Formula; Case; Theory; Remark; Result
amorphous SiO2 surface bearing 4.1 Si-CH3 groups per square nanometer; etch step (*O)3Si(CH3) + H2O(g) → (*O)2Si(CH3)(OH) + *OH (H2O breaking the Si-O back bond), surface Si with pre-reaction bonds to O of 1.62, 1.64 and 1.67 Å and to C of 1.85 Å, of which the 1.62 Å one breaks, lateral cell area 1.45 nm²; r2SCAN+rVV10; "this method missed its lab check on barriers; may include the release of crowding strain; one patch of a glass that a learned potential made; one site of one small amorphous model"; "Ea (from the adsorbed state) 1.46 eV; barrier height relative to the separated reactants 1.08 eV; activation energy of the reverse reaction 0.82 eV"
Si(111):H with one H per top Si; etch step (*Si)SiH2(OH) → *Si(OH) + SiH2(g) (SiH2 leaving), 1.15 nm² slab cell; ωB97M-V//r2SCAN+rVV10 with a CCSD(T) cluster correction; "r2SCAN+rVV10 missed its lab check on barriers; the products lie above the transition state; the saddle covers only part of the step"; energy barrier 2.03 eV
Si0.5Ge0.5(100)-(2×1), with one H on each dimer atom; etch step (*GeH)(*Si)2Si(OH) + H2O(g) → (*Si)2Si(OH)2 + *GeH2 (H2O breaking the Si-Ge dimer bond), at the Si that starts bonded to O at 1.66, Si at 2.35, Si at 2.36 and Ge at 2.47 Å, whose 2.47 Å bond breaks, 1.22 nm² cell; HSE06-D3(BJ)//r2SCAN+rVV10 with a ωB97M-V cluster correction; "r2SCAN+rVV10 missed its lab check on barriers; one random arrangement of the alloy"; "Ea (from the adsorbed state) 1.16 eV; barrier height relative to the separated reactants 0.76 eV; activation energy of the reverse reaction 1.81 eV"